DFT results

Si-N bond breaking in silicon nitride (modeled by the cluster Si(NHSiH3)(NH2)2-NHSiH3) by an aqueous etchant of HF plus H3PO4, 3 extra explicit H2O, [preassociated etchant] = 1 M, associative mechanism; r2SCAN-D4/SMD//B3LYP-D4 (remark: this method missed its lab check); Gibbs energy of the reactant complex relative to the separated reactants (25 °C): -14.2 kJ/mol; Gibbs energy of the first transition state relative to the separated reactants (Si-F forms, 25 °C): 0.4 kJ/mol; Gibbs energy of the first intermediate relative to the separated reactants (adduct, 25 °C): -81.2 kJ/mol; Gibbs energy of the second transition state relative to the separated reactants (Si-O forms, 25 °C): -42.3 kJ/mol; Gibbs energy of the second intermediate relative to the separated reactants (adduct, 25 °C): -64.0 kJ/mol; Gibbs energy of the third transition state relative to the separated reactants (2 H transfers, 25 °C): -61.1 kJ/mol
hydroxylated α-cristobalite SiO2(101) (single silanols, 4.9 OH/nm²), reaction Y-O-H* + SiCl4 → Y-O-SiCl3* + HCl (next cycle's ligand exchange; following O-H* + YCp3 → O-Y(C5H5)2* + CpH and then O-Y(C5H5)2* + H2O → O-Y(C5H5)(OH)* + CpH and then O-Y(C5H5)(OH)* + H2O → O-Y(OH)2* + CpH; the grafted Y is bonded to three O and one OH of the surface), simulation cell of area 1.63 nm²; r2SCAN+rVV10 (remark: a surface group had already gained or lost an atom, unlike in the equation; the starting fragment isn't quite the equation's); length of the new Si-O bond in the product: 1.57 Å
hafnon (hafnium orthosilicate), complex of titanium replacing hafnium and yttrium replacing hafnium (TiHf–YHf), charge 0, spin 1/2, about C1 symmetry, nucleus: Si with 4 O at 1.58 to 1.67 Å, 1.67 Å from the atom with the most spin; r2SCAN on HSE06 geometries (remark: the isotropic part lacks core polarization); isotropic ²⁹Si hyperfine coupling a: 19.5 MHz; axial ²⁹Si hyperfine coupling b (A∥ = a + 2b): -0.64 MHz
Cl-substituted 2H-WS2 (P63/mmc, 1% of S replaced, N_Cl = 3.7×10²⁰ cm⁻³), layered bulk, q = 0 dopants in a periodic supercell, cell fixed at the host r2SCAN+rVV10 lattice, dopant site m, spin-orbit coupling not included; r2SCAN on r2SCAN+rVV10 geometries (remark: not checked against measurements; another form is close in energy, and other methods may prefer it); shift on doping of the lowest level into which the conduction band edge splits (majority spin): -0.027 eV; spectral weight of the lowest level into which the conduction band edge splits (majority spin): 80 %; shift on doping of the second-lowest level into which the conduction band edge splits (majority spin): 0.030 eV; spectral weight of the second-lowest level into which the conduction band edge splits (majority spin): 9 %
Hf(NH2)CpCl2 adsorbed on Hf/N-terminated HfN(100); rev-vdW-DF2 (remark: this method missed its lab check); formation energy (against Hf(s), CH4(g), HCl(g), NH3(g) and H2(g)): -2.38 eV
amorphous InZnO_x (In/Zn = 5/1), O atom (bonded to 3 In at 2.00 to 2.21 Å), pristine structure from quench run 5; r2SCAN (remark: such values missed their lab check; a learned potential made the glass); quadrupole coupling C_Q of ¹⁷O: 4.38 MHz; field-gradient asymmetry η: 0.72
Hf-doped Σ11 (332)[1-10] symmetric tilt grain boundary in bcc Mo, Mo substitutional site, 3.8 Å off the boundary plane, 1 solute/0.93 nm²; r2SCAN (remark: this method missed its lab check); segregation energy from a substitutional site in bulk Mo (negative if bound): 0.04 eV
wurtzite AlN (P63mc), Si on Al's site next to a vacancy of Al, charge -1, spin 1/2, about C1 symmetry, nucleus: Al with 4 N at 1.89 to 1.90 Å, 4.62 Å from the atom with the most spin; HSE06 (remark: the isotropic part lacks core polarization); principal ²⁷Al hyperfine value (smallest in size): 4.26 MHz; principal ²⁷Al hyperfine value (middle in size): 4.28 MHz; principal ²⁷Al hyperfine value (largest in size): 7.49 MHz